Computed values

Task: estimate the GFN1-xTB (tight binding) result for NbW6 (Fmmm) (+1% uniaxial strain along [001]).
Answer: average volume per atom 17.0 A^3/atom